DFT results

| Compound | Symmetry | Case | Method | Remark | Result |
|---|---|---|---|---|---|
| RbLaAl2As2 | Pm | - | PET-OMAD-S (machine-learned potential) | - | formation enthalpy -0.46 eV atom⁻¹ |
| TiTa | Cmmm | - | EAM (force field) | without LO-TO splitting | highest optical phonon frequency at Γ 243 1/cm |
| InGaS2 | - | two-dimensional (2D) nanosheet, -2% biaxial strain in its plane | DFT (PBE) | without LO-TO splitting | highest optical phonon frequency at Γ 334 1/cm |
| In4GaP5 | Cm | -1.5% biaxial strain in the (010) plane | DFT-LDA | - | longest In bond length in the first coordination shell 2.509 angstrom; relative change in the (010) interplanar spacing 1.113 % |